DFT results

| Compound | Symmetry | System | Method | Remark | Formation energy from the elements [eV atom⁻¹] |
|---|---|---|---|---|---|
| TaTiCoIn | P4mm | - | PET-OMat-S (machine-learned potential) | - | -0.11 |
| CsGdO2 | P63/mmc | - | SOGGA | - | -2.65 |
| LaSr3Pd | I4mm | - | DFT-r2SCAN | - | -0.21 |
| Cu4Mg2SiGeS8 | Amm2 | - | DFT-r2SCAN | - | -0.80 |
| Hf2IrRhCo2Ga2 | P-4m2 | - | DFT (LDA) | doubtful: it includes the strain energy of another functional's geometry | -0.67 |
| RuCo2CuRh2Al6 | Pmm2 | - | vdW-DF-C09 | doubtful: it includes the strain energy of another functional's geometry | -0.71 |
| WSn3S4Se4 | R3m | - | mBEEF | doubtful: it includes the strain energy of another functional's geometry | -0.29 |
| SnGe4Si7 | P3m1 | - | PET-OMat-S (machine-learned potential) | - | 0.07 |
| Ti2Co3Ir | R-3m | - | DFT-PBEsol | - | -0.42 |
| BaMn2In2 | I4/mmm | - | DFT-HSE06 | doubtful: it includes the strain energy of another functional's geometry | -0.12 |
| MgHfTe2 | P6_3/mmc | - | optB88-vdW | - | -0.67 |
| YRu2Cu3 | P6/mmm | - | DFT-HSE06 | - | 0.06 |
| In3Al2Ga2Sb2As5 | Cm | - | DFT-PBEsol | - | -0.20 |
| Mn3Co2 | C2/c | - | DFT-r2SCAN | doubtful: a missing or small moment may come from starting with too little spin, or none | 0.40 |
| W3S2 | I4/mmm | - | r2SCAN+rVV10 | - | -0.07 |
| Zr3GeP | P-1 | - | BEEF-vdW | doubtful: it includes the strain energy of another functional's geometry | -0.83 |
| Mg3CoAu2 | P4/mmm | - | DFT-r2SCAN | - | -0.28 |
| TiTa2Al2 | P4/mbm | - | DFT-r2SCAN | - | -0.25 |
| Pd2AgCu3 | I4/mmm | - | DFT-HSE06 | - | -0.16 |
| SnIn4Se7 | P-3m1 | - | MACE-MPA-0 (machine-learned potential) | doubtful: it includes the strain energy of another functional's geometry | -0.48 |
| CaZnGe | P6_3/mmc | - | BEEF-vdW | - | -0.52 |
| CaMgCd2Al2 | P-3m1 | - | DFT (LDA) | doubtful: it includes the strain energy of another functional's geometry | -0.18 |
| Ag2BiGaSe4 | P-1 | P-1 configuration | MS-PBEl | doubtful: it includes the strain energy of another functional's geometry | -0.27 |
| WCo2Ni | P4/mmm | - | vdW-DF-C09 | - | -0.08 |